Simulation summary

| compound | symmetry | system | functional | remark | result |
|---|---|---|---|---|---|
| CuZnGaSe3 | Cm | In substituting for Zn, 1 in 6 | HSE06 | - | calculated largest gap near EF 0.918 eV; calculated ε(lowest unoccupied) − ε(highest occupied) 0.000 eV |
| Li2BF5 | #141 | neutral B vacancy (VB), simulation box of 32 atoms | PBEsol | doubtful: the cell, or its vacuum, may be too small for this result | calculated largest gap near EF 6.491 eV; calculated ε(lowest unoccupied) − ε(highest occupied) 0.000 eV |
| ScGaO3 | #15 | H atom occupying an O lattice site (HO) (next to 1 Ga and 2 Sc), 1 out of 24 | HSE12s | - | calculated largest gap near EF 4.253 eV; calculated ε(lowest unoccupied) − ε(highest occupied) 1.270 eV; net spin magnetic moment per cell 1 μ_B; maximum spin magnetic moment on a single atom 0.114 μ_B |
| Ga3Al2P3Sb2 | #8 | As atom occupying a P lattice site (AsP) (site 2 of 2), 1 out of 9 | HSE06 | - | calculated largest gap near EF 1.031 eV; calculated ε(lowest unoccupied) − ε(highest occupied) 1.031 eV |
| Li2InGaTe4 | #82 | - | DSH | - | calculated largest gap near EF 2.919 eV; calculated ε(lowest unoccupied) − ε(highest occupied) 2.919 eV |
| CsBe2I5 | C2 | neutral Be vacancy, 32-atom cell | PBEsol | - | calculated largest gap near EF 2.614 eV; calculated ε(lowest unoccupied) − ε(highest occupied) 0.936 eV |
| Cd4Hg3SeTe6 | #1 | Sb atom occupying a Te lattice site (SbTe) (site 3 of 6), 1 out of 12 | HSE06 | doubtful: the cell isn't fully relaxed | calculated largest gap near EF 0.468 eV; calculated ε(lowest unoccupied) − ε(highest occupied) 0.000 eV |
| ZnIn2S2Se2 | #1 | P atom occupying a S lattice site (PS) (site 2 of 2), 1 out of 10 | GW (G0W0 from r2SCAN) | - | calculated largest gap near EF 1.337 eV; calculated ε(lowest unoccupied) − ε(highest occupied) 1.337 eV |
| Al7P6As | R3m | - | PBEsol0 | - | calculated largest gap near EF 2.566 eV; calculated ε(lowest unoccupied) − ε(highest occupied) 2.566 eV |
| MgAl2GeN4 | Pm | neutral Ge interstitial, 32-atom cell | PBEsol | - | calculated largest gap near EF 1.286 eV; calculated ε(lowest unoccupied) − ε(highest occupied) 1.286 eV |
| two-layer pseudowollastonite (CaSiO3) | C2/c | Nb substituting for Si (site 1 of 2), 1 in 6 | HSE06 | - | calculated largest gap near EF 3.417 eV; calculated ε(lowest unoccupied) − ε(highest occupied) 2.461 eV; net spin magnetic moment per cell 1 μ_B |
| Li5GaS4 | P21/m | - | LC-ωPBE | - | calculated largest gap near EF 8.786 eV; calculated ε(lowest unoccupied) − ε(highest occupied) 8.786 eV |